First-principles data

At the r²SCAN+rVV10 level, amorphous Ge0.85Al0.1La0.05O1.925 (remark: a learned potential made the glass; this method failed its lab check; its conductivities tend to be low) shows a κ at 300 K in the Allen-Feldman model of 0.604 W/mK and a D_th at 300 K of 0.309 mm²/s.
At the r²SCAN+rVV10 level, amorphous Ti0.39Hf0.31Zr0.19Nb0.11O2.055 (remark: a learned potential made the glass; this method failed its lab check; its conductivities tend to be low) shows a κ at 300 K in the Allen-Feldman model of 0.926 W/mK and a D_th at 300 K of 0.363 mm²/s.
At the r²SCAN+rVV10 level, amorphous Ga0.5Sn0.23Zn0.18Zr0.09O1.57 (remark: a learned potential made the glass; this method failed its lab check; its conductivities tend to be low) shows a κ at 300 K in the Allen-Feldman model of 0.856 W/mK and a D_th at 300 K of 0.335 mm²/s.
At the r²SCAN+rVV10 level, amorphous H8N21O7Si64 (density 2.140 g/cm³) (remark: a learned potential made the glass; this method failed its lab check; its conductivities tend to be low) shows a κ at 300 K in the Allen-Feldman model of 0.643 W/mK and a D_th at 300 K of 0.397 mm²/s.